Calculated properties

We ran LDA on MgZnCdO$_{3}$ in Cm and found that its crystal density is 5.436 g cm⁻³, its mean nearest-neighbour distance is 1.982 Å, its unit cell dimension a is 17.42 Å, its b-axis lattice constant is 3.297 Å, its unit-cell parameter c is 5.320 Å and its β (conventional cell) is 90.03 °.